Simulation summary

compound  system  theory  remark  electron affinity [eV]
PtS₂Se₂Zr  2D slab  HSE06@PBE  doubtful  4.62
zirconium disulfide  2D slab, εxx = +4%, other strain components zero, x ∥ shortest lattice vector  DFT-HSE06  -  4.88